Simulation summary

Calculations on the reaction Al(C2H5)(acac)* → Al(C2H5)* + acac* on Al/Sc-terminated Al3Sc(111) (acac: acetylacetonate) with r2SCAN+rVV10//rev-vdW-DF2 (remark: this method puts whole depositions too far uphill) yield a reaction energy with each species adsorbed separately of 0.07 eV.
With HSE06 on r2SCAN+rVV10 geometries, we obtain for polar orthorhombic (Pca21) ZrO2 with Dy on 18.8% of the cation sites and compensating vacancies on 4.69% of the O sites (cell and ions relaxed to zero stress, single Zr26Dy6O61 SQS cell) (remark: not checked against measurements; the polar phase is strongly distorted; a more distorted form of the stress-free polar phase is lower; 4f levels left out) a computed energy gap (counting any defect levels) of 5.01 eV.
With DFT (r2SCAN), we obtain for the H–H complex (H_i–H_i) in beta-Si3N4 (ground-state configuration in each charge state) (remark: the pair may not be bound; not checked against measurements) a lowest principal elastic dipole moment at charge -2 and E_F = E_v (positive sign: defect expands the lattice) of 5.9 eV, a middle of the three eigenvalues of the elastic dipole P, charge state q = -2, Fermi level pinned at the VBM, P > 0 for expansion of 13.8 eV and a highest principal component of the elastic dipole tensor, P_max (charge state -2, Fermi level at the valence band maximum, positive for expansion of the host) of 19.1 eV.
Calculations on the reaction Hf(OtBu)4 → C16H35HfO4* + H* (by C-H scission; Hf(OtBu)4 = tetrakis(tert-butoxo)hafnium) at a full inhibitor layer of butanethiol (bound by BuSH → C4H9S* + ½ H2; 6.1 per nm²) on bare Cu(111) (1.48 nm² cell, gas at 10 Pa) with transition-state theory on r2SCAN+rVV10 (remark: not checked against measurements; a surface atom is drawn up, over an unknown barrier; from a constrained structure, not a true saddle; with estimated vibrations) yield an activation energy of the reaction from the adsorbed state, from the local Arrhenius slope at 250 °C of 4.07 eV, a log10 of the forward prefactor in s⁻¹ at 250 °C, with the adsorbed state as the initial state of 11.6, a common logarithm of the forward reaction rate coefficient (per second, from the adsorbed state) at 250 °C of -27.6 and a log10 of the reaction probability per surface collision at 250 °C of -44.1.